AuPt2Sn [#123] was studied in PET-OMat-S (machine-learned potential), where its frequency of the lowest Γ-point optical mode (negative values denote imaginary frequencies) equals 46.74 cm^-1.